r²SCAN predicts that H interstitial in amorphous InGaZnO4 (q = +1, H attached to an O that binds Ga at 2.02 Å, In at 2.23 Å and In at 2.48 Å, with the second-nearest O 1.8 Å from H) (remark: a learned potential made the glass; this method's wavenumbers just missed their lab check) has a calculated harmonic O-H stretch frequency of 3417 cm-1, an interatomic distance of the O–H bond of 0.981 Å and a net Bader charge of H of 0.59 e.